Measurements on the (111) surface of Al (Fm-3m) find a work function of 4.18 eV ((111) face).
Q: What does DFT (PBEsol) give for the (111) surface of Al (space group Fm-3m) (20.9 Å film)?
A: The electron work function is 4.11 eV.